Bi2PtFeHf2 [I-42d] was studied in DFT (r2SCAN), where its average Bader volume of Hf equals 15.7 Å³, its average Bader volume of Fe equals 16.7 Å³, its average Bader volume of Pt equals 25.4 Å³ and its average Bader volume of Bi equals 26.5 Å³.
Within r2SCAN+rVV10, CsK3I4 [P2/c] is found to have a V_zz(Cs) of 1.32 ×10²¹ V/m², an EFG asymmetry parameter η at the Cs site of 0.41, an absolute value of eQV_zz/h at the cesium nucleus of 0.109 MHz and a highest Cs NQR frequency of 0.023 MHz.